DFT results

PBEsol ΔSCF on r²SCAN+rVV10 geometries predicts that a Cl atom (in Cl2MoO2; bonded to Mo; one of 2 alike) of reacted MoO2Cl2 (turned into Cl2FMoO2 (with F from the slab, on F and Ga)) on GaN(10-10), with one F on each top Ga and one H on each top N (at a coverage of 1.01/nm²) (remark: not checked against measurements; other products may be lower) has a core-level Cl 2p3/2 binding-energy shift (relative to Cl bonded to Mo in gaseous MoO2Cl2) of -2.01 eV.
DFT (r2SCAN) predicts that a Zn atom (bonded to 3 O; to 4 O without the defect; 2.22 Å from the defect) at an O vacancy holding one H (charge +1; as H on metal; the missing O was bonded to 1 Ga and 2 Zn; nearest metals Ga at 1.7 Å, Zn at 2.0 Å, Zn at 2.2 Å, Zn at 2.9 Å and Zn at 3.8 Å) in amorphous Ga-Zn mixed oxide with a molar Ga-to-Zn ratio of 1:1 (remark: such values missed their lab check; a learned potential made the glass) has a quadrupole coupling C_Q of ⁶⁷Zn of 46.3 MHz and a field-gradient asymmetry η of 0.63.
transition-state theory on HSE06-D3(BJ)//r²SCAN+rVV10 predicts that the reaction NH3(g) → NH2* + H* (dissociative adsorption; NH2 goes to the Ga atom and H to the N atom) at two bonded surface atoms (bare Ga and bare N) on clean (10-10)-oriented GaN with a lone silicon atom in the closest of the like top-layer sites not bonded to the reaction site (1.32 nm² slab cell) (remark: r2SCAN+rVV10 missed its lab check on barriers; the adsorbed state is at another site) has a log10 of the rate constant of crossing the barrier in s⁻¹ (from the adsorbed state, 700 °C) of 8.2, a log10 of the rate constant of crossing the barrier in s⁻¹ (from the adsorbed state, 900 °C) of 9.1 and a log10 of the rate constant of crossing the barrier in s⁻¹ (from the adsorbed state, 1100 °C) of 9.8.
LAK on r²SCAN geometries predicts that an O atom (bonded to 3 Ga at 1.85 to 2.21 Å) in Ga2O3 (amorphous) (pristine, quenched model 5) (remark: such values missed their lab check; a learned potential made the glass) has a quadrupole coupling C_Q of ¹⁷O of 6.42 MHz.
DFT (r2SCAN) predicts that a substitutional phosphorus impurity at the silicon site adjacent to a carbon vacancy in 4H-SiC (at the h site of Si and the k site of C, spin moment 1 μB in charge state 0 and 0 μB in charge state -1) (remark: such energies were too low in their lab check) has a vertical emission energy if radiative (electron capture at charge 0) of 0.06 eV, a vertical photoionization energy (electron release from charge -1) of 1.10 eV, a vertical emission energy if radiative (hole capture at charge -1) of 1.51 eV and a vertical photoionization energy (hole release from charge 0) of 2.55 eV.
HSE06 at r²SCAN's lattice predicts that Si on Ga's site next to Si on Ga's site in zinc-blende GaP (F-43m) (charge +1, C2v symmetry, local vibrational mode: the 2nd highest of 6, shared by the defect's Si and Si) has a harmonic wavenumber (64-site cell, one k-point) of 456 cm-1.
rev-vdW-DF2 on r²SCAN+rVV10 geometries predicts that the reaction Si-O + HBr → Si-Br + H-O of one molecule with one Si-O bond in non-crystalline SiO2 of normal mass density from a bond-switching simulation (at one Si–O–Si linkage of 133°, 1.63 Å breaking bond selected for a low-energy final state, target Si bonded to 4 O, leaving O to 2 Si) (remark: barely checked against measurements; the glass is a bond-switching model; probably about 0.2 eV too low, to judge by coupled cluster on molecules) has a transition-state energy (relative to the free gas and the empty glass) of 0.64 eV and an activation barrier (from the molecule's lowest state beside the bond) of 1.09 eV.
ωB97M-V//ωB97X-D3(BJ) predicts that the gas-phase ion-pair formation e⁻ + CrO2(OEt)2 → CrO2(OEt)⁻ + OEt⁺ (rearranged) + e⁻ (remark: not checked against measurements; far from the other functionals; the double hybrid and the other functionals disagree) has a thermochemical threshold energy at 0 K of 6.35 eV.
r²SCAN+rVV10 predicts that atomic bromine on hydrogen-terminated silicon (111) with one hydrogen per top-layer silicon atom (surface coverage 0.87 /nm²) has a vacuum level shift on adsorption of 0.30 eV and a magnitude of the adsorbate's Hirshfeld spin moment of 0.07 μB.
r²SCAN+rVV10 gives the reaction La-O + HF → La-F + H-O of one molecule with one La-O bond in amorphous La2Hf2O7 (at one 2.39 Å bond picked for a low transition state, with the attacked La bonded to 8 O, and the leaving O to 1 Hf and 2 La at angles of 100° and 115° to the bond) (remark: this method missed its lab check on reaction energies; a learned potential made the glass; other bonds change too; the search is unsure in glasses with a metal; the molecule falls apart with no barrier; the attacked bond doesn't fully break; the energy may include a settling of the glass) a reaction energy (from the free gas and the empty glass, negative if favourable) of -1.47 eV.
BEEF-vdW on rescaled rev-vdW-DF2 geometries gives O absorbed interstitially just under the Si-terminated PtSi(011) surface (cell axes ordered b < a < c, 5.1 atoms/nm² of O (4 per cell), weakest-bound adatom at its most stable site no deeper than 2.37 Å, remaining adatoms on the surface) (remark: the same calculation in rev-vdW-DF2 missed its lab check on pure metals; the layer reconstructs the surface, and other reconstructions may be lower; a whole plane shifted sideways, so it may depend on the slab's size; metastable, as a structure with a displaced host atom lies over 1 eV lower) an energy relative to O on the surface of 2.77 eV.
DD-PBE0 on HSE06 geometries predicts that a substitutional niobium impurity at the zirconium site adjacent to an oxygen vacancy in monoclinic ZrO2 (charge 0, spin 1/2, on the O site with 4 Zr at a mean 2.21 Å, about C1 symmetry, nucleus: O with 1 Nb at 2.04 Å and 2 Zr at 2.07 to 2.14 Å, 2.04 Å from the atom with the most spin) has an isotropic ¹⁷O hyperfine coupling a of 1.88 MHz, an axial ¹⁷O hyperfine coupling b (A∥ = a + 2b) of -4.78 MHz and a net spin on the atom (in its Voronoi cell) of 0.046 electrons.
DFT (r2SCAN) gives a Ga atom (bonded to 4 O; 3.15 Å from the defect) at an O vacancy holding one H (charge -1; as H on metal; the missing O was bonded to 1 In and 2 Ga; nearest metals In at 1.5 Å, Ga at 2.1 Å, Ga at 2.1 Å, In at 3.2 Å and Ga at 3.4 Å) in amorphous In-Ga mixed oxide with a molar In-to-Ga ratio of 2:1 (remark: such values missed their lab check; a learned potential made the glass; the structure isn't a minimum in HSE06; it may ionize in a larger cell; metals trap two of the electrons, and in HSE06 such forms are almost never as stable as charge +1) a quadrupole coupling C_Q of ⁷¹Ga of 21.3 MHz and a field-gradient asymmetry η of 0.74.
rev-vdW-DF2 predicts that an ordered monolayer of the carboxylic acid C12H25NO2 (R-COOH → RCOO* + ½ H2, R = 11-aminoundecyl) on bare NiAl(110) (3.46 molecules per nm², 2 per cell) (remark: this kind of calculation missed its lab check) has a monolayer thickness (from the uncoated surface's top atom to the molecules', not counting H) of 12.3 Å.
r²SCAN+rVV10 predicts that the band of the rock of CH3 bonded to N (the lower in wavenumber of 2 such; one mode per cell) at the reacting site after the step NMe2* → MeN=CH2* + H* (earlier: NMe2 is adsorbed alone) on uncovered (0001) face of ruthenium (lateral cell size 1.0 nm²) (remark: not checked against measurements; the product may have lower forms) has an infrared intensity (per cell, field normal to the surface) of 0.0 km/mol.
PBE0-D3(BJ)//ωB97X-D3(BJ) gives the reactant complex of the gas-phase protolysis Si(CH3)3(N(CH3)2) + CH3CH2OH → Si(CH3)2(N(CH3)2)(OCH2CH3) + CH4 (multiplicity = 1) (remark: not checked against measurements) an enthalpy at 298 K relative to the separated reactants of -30.7 kJ/mol.
rev-vdW-DF2 gives the F in-diffusion saddle point for the mixed Si–Ti termination of Ti5Si3(0001) (2.1 F atoms per nm², between the lowest-energy site up to 2.15 Å below the surface and the lowest-energy site 2.15–4.3 Å below it) a largest displacement of a host atom of 0.20 Å and a strain energy of the host lattice of 0.50 eV.
HISS predicts that As on Ga's site with added H near the interface of Al2O3 on As-terminated In0.5Ga0.5As(001) (5.5 Å into the In0.5Ga0.5As from interface 1, the upper As-terminated (001) face of In0.5Ga0.5As against Al2O3) (remark: one site in one model; the passivant doesn't stay bonded at the defect; not checked against measurements) has a binding energy (positive if bound) relative to a free H atom (charge +1 before and after) of 2.08 eV, a binding energy (positive if bound) relative to a free H atom (Fermi level at the VBM of In0.5Ga0.5As) of 1.86 eV and a binding energy (positive if bound) relative to a free H atom (Fermi level at mid-gap of In0.5Ga0.5As) of 2.08 eV.
TASK predicts that an O vacancy in the near-interface region of the SiO2/4H-SiC stack with polar interfaces, model 3 (d = 0.8 Å into a-SiO2 from interface 1, 4H-SiC(0001) Si face / a-SiO2) (remark: one site in one model; shallow levels aren't counted) has a stable charge across the gap of 4H-SiC of 0.00 e.
PBEsol on HSE06 geometries gives Hf on Al's site next to interstitial N in wurtzite AlN (P63mc) (charge +1, spin 1/2, about C1 symmetry, nucleus: Al with 4 N at 1.80 to 1.86 Å, 1.8 Å from the atom with the most spin) (remark: the isotropic part lacks core polarization) an isotropic ²⁷Al hyperfine coupling a of -1.24 MHz and an axial ²⁷Al hyperfine coupling b (A∥ = a + 2b) of 1.96 MHz.
DFT (PBEsol) gives the band of the antisymmetric Si-C stretch of CH3 bonded to Si (mixed with the rock of CH3 bonded to Si; one mode per cell) at the reacting site after the step O-H* + SiMe3(NMe2) → O-SiMe3* + HNMe2 on β-Si3N4(0001) surface terminated with 6.0 OH and 6.0 NH per nm² (lateral cell size 1.5 nm²) (remark: such values missed their lab check in r2SCAN+rVV10; the product may have lower forms) a harmonic wavenumber of 669 cm-1.
DFT (r2SCAN) gives Al diffusion along the Σ5 (001) twist GB in fcc Cu (remark: this method missed its lab check; may depend on the cell's width) a migration barrier of the pair of substitutional Al and a vacancy on Cu sites (along [-130]) of 0.35 eV, a migration barrier of the Al interstitial or interstitialcy (along [310]) of 0.52 eV and a migration barrier of the Al interstitial or interstitialcy (along [-130]) of 0.52 eV.
DFT (PBEsol) gives a perovskite superlattice with BaTiO3 and BaSnO3 layered parallel to the (111) plane (3/1 periodicity in cation planes, stress-free cell, space group C2, pseudocubic frame with a ≤ b ≤ c) (remark: the same calculation in PBEsol on the r2SCAN+rVV10 structure missed its lab check) an optical permittivity along a of 5.88, an optical permittivity along b of 5.77 and an optical permittivity along c of 5.77.
hybrid DFT (HSE06) gives gallium on the arsenic site near the HfO2/GaAs(110) interface (7.3 Å from interface 1 toward the GaAs bulk, top (110) GaAs/HfO2 boundary, bonds to 4 Ga) (remark: one site in one model) a net spin moment (charge state -1) of 1 μB, a length of the Ga atom's shortest bond, to Ga (charge state -1) of 2.388 Å, an intrinsic atomic orbital (IAO) charge of the Ga atom (charge state -1) of -0.28 e and a largest Hirshfeld spin of one atom, on Ga (charge state -1) of 0.21 μB.
DFT (r2SCAN) gives an extra Be atom in hydrogenated amorphous silicon nitride (SiN:H) with 20% H (charge +2, Fermi level at mid-gap, mean over cells' lowest sites) (remark: not checked against measurements; the glass is a bond-switching model) a solution energy (against bulk Be) of 0.83 eV and a solution energy (against a free Be atom) of -2.97 eV.
DFT (r2SCAN) gives an O atom (bonded to 3 In and 1 Ga; 3.59 Å from the defect) at an O vacancy (charge +2; the missing O was bonded to 4 In; nearest metals In at 2.1 Å, In at 2.2 Å, In at 2.5 Å, In at 2.7 Å and In at 3.0 Å) in amorphous indium gallium zinc oxide with an atomic ratio of In:Ga:Zn = 10:1:1 (remark: such values missed their lab check; a learned potential made the glass; includes a lasting rearrangement of the glass) a quadrupole coupling C_Q of ¹⁷O of 3.23 MHz and a field-gradient asymmetry η of 0.31.
r²SCAN on HSE06 geometries predicts that a substitutional yttrium impurity at the lanthanum site in A-type La2O3 (charge -1, spin 1/2, about Cs symmetry, nucleus: La with 7 O at 2.30 to 2.76 Å, 6.74 Å from the atom with the most spin) (remark: the defect's images may have set the spin's place) has a net spin on the atom (in its Voronoi cell) of 0.007 electrons.
DD-PBE0 on HSE06 geometries gives F on O's site next to N on O's site in Si2N2O (Cmc21) (charge +1, spin 1/2, about Cs symmetry, nucleus: Si with 3 N at 1.68 Å and 1 F at 1.78 Å, 3.17 Å from the atom with the most spin, mean of 2 alike) (remark: the isotropic part lacks core polarization) an isotropic ²⁹Si hyperfine coupling a of 1.71 MHz and an axial ²⁹Si hyperfine coupling b (A∥ = a + 2b) of -0.39 MHz.
rev-vdW-DF2 predicts that the band of the O-H stretch of OH bonded to three Ti (3 modes per cell) at the reacting site before the step O-H* + MoO2Cl2 → O-MoO2Cl* + HCl on TiN(111):O (full layer at next-N sites) with H on 1 in 3 O (lateral cell size 0.9 nm²) (remark: an idealized termination) has a mean length of the stretching bonds of 0.974 Å.
DFT (r2SCAN) gives an excess B atom in non-crystalline WSi2 (optimized from starting points in the largest free-volume pockets, avg. over sites) (remark: this method missed its lab check; a learned potential made the glass; other atoms move most in some hops; single hops understate the barrier to diffusion) a barrier of the easiest single hop of 0.92 eV and a solution energy at the easiest hop's saddle (against bulk B) of 1.43 eV.
HSE06 on r²SCAN geometries predicts that an O atom (bonded to 1 In and 3 Zn; 3.91 Å from the defect) at an O vacancy holding one H (charge -1; as H on metal; the missing O was bonded to 1 Ga and 2 Zn; nearest metals Zn at 1.2 Å, Zn at 1.8 Å, Ga at 1.9 Å, Zn at 3.3 Å and Ga at 3.8 Å) in low-density a-InGaZnO4 model with ρ = 5.53 g·cm⁻³ (remark: such values missed their lab check; a learned potential made the glass; it may ionize in a larger cell; metals trap two of the electrons, and in HSE06 such forms are almost never as stable as charge +1) has a quadrupole coupling C_Q of ¹⁷O of 1.84 MHz.
HSE06 on r²SCAN geometries gives a Zn atom (bonded to 4 O; 3.56 Å from the defect) at an O vacancy with one H 2.9 Å away (charge -1; as H on metal; the missing O was bonded to 4 Zn; the metals nearest to the vacant site are Zn at 1.1 Å, Zn at 1.6 Å, Zn at 2.2 Å, Zn at 3.2 Å and Zn at 3.3 Å) in amorphous indium gallium zinc oxide with an atomic ratio of In:Ga:Zn = 1:1:4 (remark: such values missed their lab check; a learned potential made the glass; metals trap two of the electrons, and in HSE06 such forms are almost never as stable as charge +1; includes a lasting rearrangement of the glass; the sign means little, as η is near 1) a quadrupole coupling C_Q of ⁶⁷Zn of -13.8 MHz.